Computed values

We ran r²SCAN on tetragonal NaCuMnS2 (P4/nmm) and found that its magnetic moment per atom is 0.00 μB/atom.
We ran r²SCAN on PdMoO4 (C2/c) and found that its density is 5.56 g/cm³, its E_compound − E_competing phases is 36 meV/atom and its energy of cohesion is 5.05 eV/atom.
When cubic Cs2LiYF6 (Fm-3m) is calculated with HSE06, the calculated band gap E_g is 9.78 eV.
We ran r2SCAN+U on monoclinic CuCoMnF6 (Pc) and found that its volume is 11.1 Å^3/atom.